InGaZnO4 (amorphous, low density, 5.53 g/cm³), Zn atom (bonded to 3 O; to 4 O without the defect; 3.08 Å from the defect) at interstitial H (charge +1; as a hydroxyl; nearest metals Ga at 2.5 Å, In at 2.7 Å, In at 2.7 Å, In at 2.8 Å and Zn at 3.1 Å) by r2SCAN (remark: such values missed their lab check; a learned potential made the glass) -> electric quadrupole interaction constant C_Q(⁶⁷Zn) 49.6 MHz, EFG asymmetry parameter η 0.81
amorphous In-Ga-Zn-O (In:Ga:Zn = 4:2:3), Zn atom (bonded to 4 O at 1.89 to 2.07 Å), defect-free, melt-quenched sample 3 by r2SCAN with semicore states (remark: such values missed their lab check; a learned potential made the glass) -> electric quadrupole interaction constant C_Q(⁶⁷Zn) -22.8 MHz
amorphous In-Ga-Zn-O (In:Ga:Zn = 1:1:4), Zn atom (bonded to 4 O; 2.87 Å from the defect) at interstitial H (charge -1; as a hydroxyl; nearest metals Zn at 2.2 Å, Zn at 2.3 Å, In at 2.5 Å, Zn at 2.7 Å and Zn at 2.9 Å) by LAK on r2SCAN geometries (remark: such values missed their lab check; a learned potential made the glass; metals trap two of the electrons, and in HSE06 such forms are almost never as stable as charge +1; includes a lasting rearrangement of the glass) -> electric quadrupole interaction constant C_Q(⁶⁷Zn) 38.6 MHz
amorphous In-Ga-Zn oxide (In:Ga:Zn = 1:1:2), Zn atom (bonded to 5 O; to 4 O without the defect; 2.55 Å from the defect) at an O vacancy holding two H (charge +2; as one H on metal and a hydroxyl; the missing O was bonded to 1 In, 1 Ga and 2 Zn; nearest metals In at 2.0 Å, Zn at 2.2 Å, Zn at 2.4 Å, Ga at 2.6 Å and Zn at 3.5 Å) by LAK on r2SCAN geometries (remark: such values missed their lab check; a learned potential made the glass; includes a lasting rearrangement of the glass) -> electric quadrupole interaction constant C_Q(⁶⁷Zn) -24.2 MHz
amorphous In-Ga-Zn-O (In:Ga:Zn = 3:1:2), Zn atom (bonded to 4 O at 1.94 to 2.00 Å) (the higher in coupling of 2 such), defect-free, melt-quenched sample 2 by LAK on r2SCAN geometries (remark: such values missed their lab check; a learned potential made the glass) -> electric quadrupole interaction constant C_Q(⁶⁷Zn) 30.8 MHz
amorphous In-Ga-Zn-O (In:Ga:Zn = 2:1:1), Zn atom (bonded to 3 O; to 4 O without the defect; 2.71 Å from the defect) at interstitial H (charge -1; as a hydroxyl; nearest metals In at 2.5 Å, In at 2.7 Å, Zn at 2.7 Å, In at 2.8 Å and Ga at 3.0 Å) by HSE06 on r2SCAN geometries (remark: such values missed their lab check; a learned potential made the glass; metals trap two of the electrons, and in HSE06 such forms are almost never as stable as charge +1; includes a lasting rearrangement of the glass) -> electric quadrupole interaction constant C_Q(⁶⁷Zn) 47.2 MHz
amorphous In-Zn oxide (In:Zn = 2:1), Zn atom (bonded to 5 O; to 4 O without the defect; 2.47 Å from the defect) at interstitial H (charge -1; as a hydroxyl; nearest metals Zn at 2.5 Å, Zn at 2.6 Å, In at 2.6 Å, In at 2.6 Å and In at 2.8 Å) by HSE06 on r2SCAN geometries (remark: such values missed their lab check; a learned potential made the glass; it may ionize in a larger cell; metals trap two of the electrons, and in HSE06 such forms are almost never as stable as charge +1; includes a lasting rearrangement of the glass) -> electric quadrupole interaction constant C_Q(⁶⁷Zn) 17.0 MHz
amorphous In-Ga-Zn oxide (In:Ga:Zn = 1:2:1), Zn atom (bonded to 4 O; 3.47 Å from the defect) at an O vacancy (charge 0; the missing O was bonded to 1 In, 2 Ga and 1 Zn; nearest metals Ga at 1.6 Å, In at 1.6 Å, Zn at 1.9 Å, Ga at 3.2 Å and Ga at 3.2 Å) by HSE06 on r2SCAN geometries (remark: such values missed their lab check; a learned potential made the glass; includes a lasting rearrangement of the glass) -> electric quadrupole interaction constant C_Q(⁶⁷Zn) 18.7 MHz